First-principles data

HSE06 run on MgHf5Ir6 in C2/m, Fe dopant on an Ir site (FeIr) (next to 6 Hf, 4 Ir and 2 Mg), 1 in every 12 substituted finished: electronic density of states near the Fermi level (within about 0.4 eV) = 0.308 states/eV per atom
r²SCAN run on Sc4RhCo2Zn in R-3m, Pt dopant on a Rh site (PtRh), 1 in every 4 substituted finished: lattice parameter along the a axis = 4.546 Å, unit cell dimension c = 22.41 Å, mean distance between the dopant and its 8 nearest neighbours = 2.789 Å, lattice volume change on a per-atom basis = 0.411 %
HSE06 run on CoNi4Cu5 in C2/m, (100) face, t_film = 12.4 Å (remark: doubtful: it includes the strain energy of another functional's geometry) finished: surface energy γ = 1.31 J/m²
GGA-PBEsol run on Zr5Ga3O in P63/mcm finished: electronic density of states near the Fermi level (within about 0.4 eV) = 0.626 states/eV per atom
SOGGA11 run on weberite (Na2MgAlF7), neutral F vacancy (VF) (next to 1 Al), periodic cell with 44 atoms finished: calculated largest spacing between adjacent energy levels near the Fermi level = 5.468 eV, calculated E_gap (HOMO-LUMO) = 0.000 eV
LDA run on In3GaAl4Sb8 in Pm, neutral O interstitial, 32-atom cell finished: calculated largest spacing between adjacent energy levels near the Fermi level = 0.287 eV, calculated E_gap (HOMO-LUMO) = 0.287 eV
GGA-PBEsol run on Ti2MoCo in P4/mmm finished: electronic density of states near the Fermi level (within about 0.4 eV) = 0.861 states/eV per atom, spin polarization near the Fermi level = 0.53 %, highest spin magnetic moment among all atomic sites = 0.131 Bohr magnetons
EAM (force field) run on MgAuAg3 in Cmcm (remark: doubtful: it relaxed to a cell whose proportions differ from the given one's by over 8%; without LO-TO splitting) finished: top zone-centre optical mode = 292 cm^-1
GGA-PBEsol run on SnPbS2 in Pmmm, As dopant on a S site (AsS) (next to 2 Pb and 4 Sn), 1 in every 12 substituted finished: substitution energy = 1.15 eV
r²SCAN run on Ba2LaRhO6 in Fm-3m, (110) face, t_film = 6.0 Å finished: VBM depth below vacuum = 3.65 eV
HSE06 run on Ta6W5Al in Immm, (001) surface, 6.8 Å film finished: work function = 5.07 eV
SevenNet-l3i5 (machine-learned potential) run on Sc4AgZn2In in R-3m, Al substituting for Zn, 1 in 8 finished: substitution energy = -0.21 eV